DFT results

formula  system  method  remark  result
isolated system of one neutral strontium atom and one neutral barium atom  lowest potential curve found, separated-atom asymptote set to zero  scalar-relativistic Hartree-Fock  not checked against measurements  interatomic potential at 3.75 Å 0.265 eV
an isolated pair of neutral Sc and Ta atoms  lowest electronic state found, relative to the separate atoms  scalar-relativistic MP2  not checked against measurements; lacks spin-orbit coupling, which matters here; far from CCSD(T), as second order isn't enough  interatomic potential at 1.4 Å 17.47 eV; interatomic potential at 1.5 Å 9.283 eV; interatomic potential at 1.6 Å 4.286 eV
isolated system of one neutral hydrogen atom and one neutral niobium atom  lowest potential curve found, separated-atom asymptote set to zero  scalar-relativistic MP2  not checked against measurements  interatomic potential at 0.6 Å 63.77 eV; interatomic potential at 0.7 Å 37.42 eV; interatomic potential at 0.8 Å 22.28 eV; interatomic potential at 0.9 Å 13.16 eV; interatomic potential at 1 Å 7.396 eV; interatomic potential at 1.1 Å 3.657 eV
an isolated pair of neutral Ti and Te atoms  lowest electronic state found, relative to the separate atoms  scalar-relativistic Hartree-Fock  not checked against measurements  interatomic potential at 2 Å 2.398 eV; interatomic potential at 2.2 Å -0.024 eV
isolated system of one neutral sodium atom and one neutral scandium atom  lowest potential curve found, separated-atom asymptote set to zero  scalar-relativistic Hartree-Fock  not checked against measurements  interatomic potential at 1.5 Å 10.95 eV; interatomic potential at 1.6 Å 8.039 eV; interatomic potential at 1.8 Å 4.739 eV; interatomic potential at 2 Å 3.041 eV; interatomic potential at 2.2 Å 2.062 eV; interatomic potential at 2.4 Å 1.446 eV
an isolated pair of neutral He and Mn atoms  lowest electronic state found, relative to the separate atoms  scalar-relativistic Hartree-Fock  not checked against measurements  interatomic potential at 3.25 Å 0.073 eV
an isolated pair of neutral S and Rh atoms  lowest electronic state found, relative to the separate atoms  scalar-relativistic MP2  not checked against measurements  interatomic potential at 0.7 Å 456.9 eV; interatomic potential at 0.8 Å 280.4 eV; interatomic potential at 0.9 Å 167.1 eV; interatomic potential at 1 Å 98.94 eV; interatomic potential at 1.1 Å 58.53 eV; interatomic potential at 1.2 Å 34.20 eV
an isolated pair of neutral S and W atoms  lowest electronic state found, relative to the separate atoms  scalar-relativistic LDA  not checked against measurements  interatomic potential at 0.6 Å 885.6 eV; interatomic potential at 0.7 Å 520.9 eV; interatomic potential at 0.8 Å 317.7 eV
isolated system of one neutral neon atom and one neutral copper atom  lowest potential curve found, separated-atom asymptote set to zero  scalar-relativistic MP2  not checked against measurements  interatomic potential at 1.8 Å 1.200 eV; interatomic potential at 2 Å 0.654 eV; interatomic potential at 2.2 Å 0.376 eV; interatomic potential at 2.4 Å 0.217 eV; interatomic potential at 2.6 Å 0.123 eV
isolated system of one neutral silicon atom and one neutral tin atom  lowest potential curve found, separated-atom asymptote set to zero  scalar-relativistic MP2  not checked against measurements  interatomic potential at 0.25 Å 7540.2 eV; interatomic potential at 0.3 Å 5022.9 eV; interatomic potential at 0.35 Å 3493.1 eV; interatomic potential at 0.4 Å 2459.4 eV; interatomic potential at 0.5 Å 1309.1 eV; interatomic potential at 0.6 Å 767.3 eV
isolated system of one neutral boron atom and one neutral rhenium atom  lowest potential curve found, separated-atom asymptote set to zero  scalar-relativistic CCSD(T)  not checked against measurements; lacks spin-orbit coupling, which matters here  interatomic potential at 0.7 Å 190.1 eV; interatomic potential at 0.8 Å 112.1 eV; interatomic potential at 0.9 Å 67.33 eV; interatomic potential at 1 Å 40.39 eV; interatomic potential at 1.1 Å 23.47 eV; interatomic potential at 1.2 Å 12.75 eV
isolated system of one neutral rubidium atom and one neutral tin atom  lowest potential curve found, separated-atom asymptote set to zero  scalar-relativistic LDA  not checked against measurements  interatomic potential at 0.7 Å 930.5 eV; interatomic potential at 0.8 Å 564.2 eV; interatomic potential at 0.9 Å 348.2 eV; interatomic potential at 1 Å 222.9 eV; interatomic potential at 1.1 Å 147.7 eV; interatomic potential at 1.2 Å 100.3 eV
isolated system of one neutral oxygen atom and one neutral sodium atom  lowest potential curve found, separated-atom asymptote set to zero  scalar-relativistic CCSD(T)  not checked against measurements  interatomic potential at 1.4 Å 1.487 eV; interatomic potential at 1.5 Å -0.270 eV; interatomic potential at 1.6 Å -1.335 eV
an isolated pair of neutral Cr and Ru atoms  lowest electronic state found, relative to the separate atoms  scalar-relativistic CCSD(T)  not checked against measurements  interatomic potential at 2 Å -1.629 eV
isolated system of one neutral chlorine atom and one neutral manganese atom  lowest potential curve found, separated-atom asymptote set to zero  scalar-relativistic MP2  not checked against measurements  interatomic potential at 1.1 Å 41.21 eV; interatomic potential at 1.2 Å 26.50 eV; interatomic potential at 1.3 Å 16.18 eV; interatomic potential at 1.4 Å 9.234 eV; interatomic potential at 1.8 Å -1.581 eV; interatomic potential at 2 Å -3.264 eV
isolated system of one neutral silicon atom and one neutral bismuth atom  lowest potential curve found, separated-atom asymptote set to zero  scalar-relativistic PBE0  not checked against measurements; lacks spin-orbit coupling, which matters here  interatomic potential at 1 Å 144.7 eV; interatomic potential at 1.1 Å 94.27 eV; interatomic potential at 1.2 Å 62.44 eV; interatomic potential at 1.3 Å 41.53 eV; interatomic potential at 1.4 Å 27.34 eV; interatomic potential at 1.5 Å 17.51 eV
an isolated pair of neutral F and Co atoms  lowest electronic state found, relative to the separate atoms  scalar-relativistic PBE0  not checked against measurements  interatomic potential at 1.5 Å -3.065 eV
isolated system of one neutral magnesium atom and one neutral cadmium atom  lowest potential curve found, separated-atom asymptote set to zero  scalar-relativistic MP2  not checked against measurements  interatomic potential at 0.2 Å 10396.7 eV; interatomic potential at 0.25 Å 6386.4 eV; interatomic potential at 0.3 Å 4210.6 eV; interatomic potential at 0.35 Å 2939.9 eV; interatomic potential at 0.4 Å 2102.5 eV; interatomic potential at 0.45 Å 1514.3 eV
isolated system of one neutral cadmium atom and one neutral gold atom  lowest potential curve found, separated-atom asymptote set to zero  scalar-relativistic Hartree-Fock  not checked against measurements  interatomic potential at 1.5 Å 39.26 eV; interatomic potential at 1.6 Å 25.53 eV; interatomic potential at 1.8 Å 10.44 eV; interatomic potential at 2 Å 3.893 eV; interatomic potential at 2.2 Å 1.131 eV; interatomic potential at 2.4 Å 0.050 eV
isolated system of one neutral nitrogen atom and one neutral osmium atom  lowest potential curve found, separated-atom asymptote set to zero  scalar-relativistic MP2  not checked against measurements; lacks spin-orbit coupling, which matters here  interatomic potential at 0.8 Å 131.7 eV; interatomic potential at 0.9 Å 71.72 eV; interatomic potential at 1 Å 37.69 eV; interatomic potential at 1.1 Å 17.88 eV; interatomic potential at 1.2 Å 6.196 eV; interatomic potential at 1.3 Å -0.734 eV
isolated system of one neutral beryllium atom and one neutral tellurium atom  lowest potential curve found, separated-atom asymptote set to zero  scalar-relativistic PBE0  not checked against measurements  interatomic potential at 0.4 Å 850.4 eV; interatomic potential at 0.45 Å 633.5 eV; interatomic potential at 0.5 Å 480.8 eV; interatomic potential at 0.6 Å 282.3 eV; interatomic potential at 0.7 Å 169.3 eV; interatomic potential at 0.8 Å 105.0 eV
isolated system of one neutral iodine atom and one neutral hafnium atom  lowest potential curve found, separated-atom asymptote set to zero  scalar-relativistic r²SCAN  not checked against measurements  interatomic potential at 0.4 Å 8292.6 eV; interatomic potential at 0.45 Å 5710.3 eV; interatomic potential at 0.5 Å 4062.4 eV; interatomic potential at 0.6 Å 2209.0 eV; interatomic potential at 0.7 Å 1260.7 eV; interatomic potential at 0.8 Å 744.5 eV
an isolated pair of neutral F and Ru atoms  lowest electronic state found, relative to the separate atoms  scalar-relativistic Hartree-Fock  not checked against measurements  interatomic potential at 0.2 Å 7516.9 eV; interatomic potential at 0.25 Å 4671.9 eV; interatomic potential at 0.3 Å 3039.8 eV; interatomic potential at 0.35 Å 2070.3 eV; interatomic potential at 0.4 Å 1469.3 eV; interatomic potential at 0.45 Å 1074.3 eV
isolated system of one neutral helium atom and one neutral lanthanum atom  lowest potential curve found, separated-atom asymptote set to zero  scalar-relativistic Hartree-Fock  not checked against measurements  interatomic potential at 1.4 Å 7.783 eV; interatomic potential at 1.5 Å 5.472 eV; interatomic potential at 1.6 Å 3.824 eV; interatomic potential at 1.8 Å 1.867 eV; interatomic potential at 2 Å 0.958 eV; interatomic potential at 2.2 Å 0.542 eV
isolated system of one neutral chlorine atom and one neutral rubidium atom  lowest potential curve found, separated-atom asymptote set to zero  scalar-relativistic LDA  not checked against measurements  interatomic potential at 0.5 Å 1214.0 eV; interatomic potential at 0.6 Å 688.6 eV; interatomic potential at 0.7 Å 428.9 eV; interatomic potential at 0.8 Å 281.6 eV; interatomic potential at 0.9 Å 188.4 eV; interatomic potential at 1 Å 125.8 eV
isolated system of one neutral phosphorus atom and one neutral technetium atom  lowest potential curve found, separated-atom asymptote set to zero  scalar-relativistic ωB97M-V  not checked against measurements  interatomic potential at 1.1 Å 63.12 eV; interatomic potential at 1.2 Å 38.66 eV; interatomic potential at 1.3 Å 23.41 eV; interatomic potential at 1.4 Å 13.13 eV; interatomic potential at 1.5 Å 6.515 eV; interatomic potential at 1.6 Å 2.311 eV
isolated system of one neutral calcium atom and one neutral thallium atom  lowest potential curve found, separated-atom asymptote set to zero  scalar-relativistic CCSD(T)  not checked against measurements  interatomic potential at 0.9 Å 281.5 eV
isolated system of one neutral magnesium atom and one neutral silicon atom  lowest potential curve found, separated-atom asymptote set to zero  scalar-relativistic Hartree-Fock  not checked against measurements  interatomic potential at 2.4 Å -0.616 eV
isolated system of one neutral boron atom and one neutral barium atom  lowest potential curve found, separated-atom asymptote set to zero  scalar-relativistic r²SCAN  not checked against measurements  interatomic potential at 0.15 Å 9150.0 eV; interatomic potential at 0.2 Å 5305.4 eV; interatomic potential at 0.25 Å 3292.3 eV; interatomic potential at 0.3 Å 2170.5 eV; interatomic potential at 0.35 Å 1512.5 eV; interatomic potential at 0.4 Å 1098.4 eV
isolated system of one neutral cobalt atom and one neutral barium atom  lowest potential curve found, separated-atom asymptote set to zero  scalar-relativistic LDA  not checked against measurements  interatomic potential at 0.3 Å 9111.3 eV; interatomic potential at 0.35 Å 6111.4 eV; interatomic potential at 0.4 Å 4283.1 eV; interatomic potential at 0.45 Å 3029.6 eV; interatomic potential at 0.5 Å 2155.9 eV; interatomic potential at 0.6 Å 1166.1 eV
isolated system of one neutral beryllium atom and one neutral rhenium atom  lowest potential curve found, separated-atom asymptote set to zero  scalar-relativistic ωB97M-V  not checked against measurements  interatomic potential at 0.15 Å 8812.4 eV; interatomic potential at 0.2 Å 4855.1 eV; interatomic potential at 0.25 Å 2952.3 eV; interatomic potential at 0.3 Å 1929.9 eV; interatomic potential at 0.35 Å 1316.3 eV; interatomic potential at 0.4 Å 920.5 eV
isolated system of one neutral molybdenum atom and one neutral rhenium atom  lowest potential curve found, separated-atom asymptote set to zero  scalar-relativistic LDA  not checked against measurements  interatomic potential at 0.35 Å 10503.9 eV; interatomic potential at 0.4 Å 7195.9 eV; interatomic potential at 0.45 Å 5023.4 eV; interatomic potential at 0.5 Å 3536.2 eV; interatomic potential at 0.6 Å 1877.4 eV; interatomic potential at 0.7 Å 1071.0 eV